Simulation summary

Q: What does HSE06 on r2SCAN geometries give for an O atom (bonded to 3 In; 2.83 Å from the defect) at interstitial H (charge -1; as a hydroxyl; nearest metals Ga at 2.3 Å, In at 2.7 Å, In at 2.8 Å, In at 2.9 Å and In at 3.1 Å) in amorphous InGaO_x (In/Ga = 3/1) (remark: such values missed their lab check; a learned potential made the glass; metals trap two of the electrons, and in HSE06 such forms are almost never as stable as charge +1; includes a lasting rearrangement of the glass)?
A: The quadrupole coupling C_Q of ¹⁷O is 5.89 MHz.

Task: estimate the LAK on r2SCAN geometries result for an O atom (bonded to 3 In and 1 Zn; 2.71 Å from the defect) at an O vacancy with one H 4.2 Å away (charge +1; as H on metal; the missing O was bonded to 3 In and 1 Zn; the metals nearest to the vacant site are In at 2.0 Å, In at 2.3 Å, In at 2.5 Å, Zn at 2.6 Å and Zn at 2.6 Å) in amorphous In-Zn oxide (In:Zn = 1:1) (remark: such values missed their lab check; a learned potential made the glass).
Answer: quadrupole coupling C_Q of ¹⁷O 3.00 MHz

Q: What does r2SCAN give for an O atom (bonded to 2 In and 1 Ga; 2.69 Å from the defect) at an O vacancy holding two H (charge 0; as two H on metals; the missing O was bonded to 3 In and 1 Ga; nearest metals Ga at 1.8 Å, In at 2.3 Å, In at 2.4 Å, In at 2.5 Å and In at 3.6 Å) in amorphous In-Ga-Zn oxide (In:Ga:Zn = 10:1:1) (remark: such values missed their lab check; a learned potential made the glass; includes a lasting rearrangement of the glass)?
A: The quadrupole coupling C_Q of ¹⁷O is 3.65 MHz and the field-gradient asymmetry η is 0.37.

Task: estimate the HSE06 on r2SCAN geometries result for an O atom (bonded to 4 Zn; 2.87 Å from the defect) at interstitial H (charge -1; as a hydroxyl; nearest metals Ga at 2.4 Å, In at 2.5 Å, Ga at 2.5 Å, Zn at 2.6 Å and Zn at 2.6 Å) in amorphous In-Ga-Zn oxide (In:Ga:Zn = 5:1:6) (remark: such values missed their lab check; a learned potential made the glass; it may ionize in a larger cell; metals trap two of the electrons, and in HSE06 such forms are almost never as stable as charge +1; includes a lasting rearrangement of the glass).
Answer: quadrupole coupling C_Q of ¹⁷O 1.63 MHz

Task: estimate the LAK on r2SCAN geometries result for an O atom (bonded to 2 In and 1 Ga at 1.86 to 2.18 Å) in amorphous mixed oxide of indium, gallium and zinc in the atomic proportions 3:2:1 (defect-free, melt-quenched sample 5) (remark: such values missed their lab check; a learned potential made the glass).
Answer: quadrupole coupling C_Q of ¹⁷O 2.61 MHz

Q: What does LAK on r2SCAN geometries give for an O atom (bonded to 2 In and 1 Ga at 1.88 to 2.32 Å) in amorphous InGaO_x (In/Ga = 1/1) (defect-free, melt-quenched sample 7) (remark: such values missed their lab check; a learned potential made the glass)?
A: The quadrupole coupling C_Q of ¹⁷O is 6.89 MHz.

Q: What does HSE06 on r2SCAN geometries give for an O atom (bonded to 3 In and 1 Zn; 3.02 Å from the defect) at interstitial H (charge -1; as a hydroxyl; nearest metals Zn at 2.6 Å, In at 2.6 Å, Ga at 2.6 Å, Zn at 2.6 Å and Ga at 2.7 Å) in amorphous mixed oxide of indium, gallium and zinc in the atomic proportions 5:1:3 (remark: such values missed their lab check; a learned potential made the glass; it may ionize in a larger cell; metals trap two of the electrons, and in HSE06 such forms are almost never as stable as charge +1; includes a lasting rearrangement of the glass)?
A: The quadrupole coupling C_Q of ¹⁷O is 2.22 MHz.

Task: estimate the LAK on r2SCAN geometries result for an O atom (bonded to 2 In and 1 Ga; 3.75 Å from the defect) at an O vacancy (charge +2; the missing O was bonded to 1 In and 2 Ga; nearest metals Ga at 2.4 Å, In at 2.5 Å, Ga at 2.5 Å, In at 3.1 Å and Ga at 3.6 Å) in amorphous InGaO_x (In/Ga = 1/2) (remark: such values missed their lab check; a learned potential made the glass; includes a lasting rearrangement of the glass).
Answer: quadrupole coupling C_Q of ¹⁷O 5.03 MHz

Task: estimate the r2SCAN result for an O atom (bonded to 3 Ga; 3.34 Å from the defect) at an O vacancy with one H 2.9 Å away (charge -1; as H on metal; the missing O was bonded to 4 Ga; the metals nearest to the vacant site are Ga at 1.4 Å, Ga at 1.5 Å, Ga at 2.4 Å, Ga at 3.5 Å and Ga at 3.8 Å) in amorphous InGaO_x (In/Ga = 1/5) (remark: such values missed their lab check; a learned potential made the glass; metals trap two of the electrons, and in HSE06 such forms are almost never as stable as charge +1).
Answer: quadrupole coupling C_Q of ¹⁷O 6.73 MHz and field-gradient asymmetry η 0.20

Task: estimate the r2SCAN with semicore states result for an O atom (bonded to 4 In at 2.10 to 2.32 Å) in amorphous In$_2$O$_3$ (defect-free, melt-quenched sample 5) (remark: such values missed their lab check; a learned potential made the glass).
Answer: quadrupole coupling C_Q of ¹⁷O 2.78 MHz

Task: estimate the LAK on r2SCAN geometries result for an O atom (bonded to 1 Ga and 2 Zn; 3.90 Å from the defect) at an O vacancy (charge +2; the missing O was bonded to 2 Ga and 1 Zn; nearest metals Zn at 2.8 Å, Ga at 2.9 Å, Ga at 3.0 Å, Zn at 3.0 Å and Ga at 3.3 Å) in amorphous GaZnO_x (Ga/Zn = 1/2) (remark: such values missed their lab check; a learned potential made the glass; includes a lasting rearrangement of the glass; the sign means little, as η is near 1).
Answer: quadrupole coupling C_Q of ¹⁷O 4.53 MHz

Q: What does HSE06 on r2SCAN geometries give for an O atom (bonded to 1 In and 3 Zn; 3.17 Å from the defect) at interstitial H (charge +1; as a hydroxyl; nearest metals Zn at 2.3 Å, Zn at 2.4 Å, Zn at 2.8 Å, Zn at 2.8 Å and Zn at 2.8 Å) in amorphous In-Zn oxide (In:Zn = 1:5) (remark: such values missed their lab check; a learned potential made the glass)?
A: The quadrupole coupling C_Q of ¹⁷O is -1.53 MHz.

Q: What does LAK on r2SCAN geometries give for an O atom (bonded to 1 In, 1 Ga and 1 Zn; 3.01 Å from the defect) at an O vacancy with one H 2.5 Å away (charge -1; as H on metal; the missing O was bonded to 2 In, 1 Ga and 1 Zn; the metals nearest to the vacant site are In at 1.6 Å, Ga at 1.7 Å, Zn at 2.3 Å, In at 2.6 Å and In at 3.5 Å) in amorphous In-Ga-Zn oxide (In:Ga:Zn = 2:3:1) (remark: such values missed their lab check; a learned potential made the glass; metals trap two of the electrons, and in HSE06 such forms are almost never as stable as charge +1)?
A: The quadrupole coupling C_Q of ¹⁷O is 4.98 MHz.

Task: estimate the LAK on r2SCAN geometries result for an O atom (bonded to 1 In and 2 Ga at 1.83 to 2.24 Å) in amorphous mixed oxide of indium, gallium and zinc in the atomic proportions 1:4:1 (defect-free, melt-quenched sample 5) (remark: such values missed their lab check; a learned potential made the glass).
Answer: quadrupole coupling C_Q of ¹⁷O 5.26 MHz

Task: estimate the HSE06 on r2SCAN geometries result for an O atom (bonded to 1 In and 2 Ga; 2.57 Å from the defect) at an O vacancy (charge +2; the missing O was bonded to 2 Ga and 1 Zn; nearest metals Zn at 2.1 Å, Ga at 2.3 Å, Ga at 2.9 Å, Ga at 3.0 Å and Zn at 3.7 Å) in amorphous mixed oxide of indium, gallium and zinc in the atomic proportions 1:2:1 (remark: such values missed their lab check; a learned potential made the glass).
Answer: quadrupole coupling C_Q of ¹⁷O 5.27 MHz

Task: estimate the LAK on r2SCAN geometries result for an O atom (bonded to 3 In and 1 Zn at 1.98 to 2.34 Å) in amorphous InZnO_x (In/Zn = 2/1) (defect-free, melt-quenched sample 3) (remark: such values missed their lab check; a learned potential made the glass).
Answer: quadrupole coupling C_Q of ¹⁷O -1.76 MHz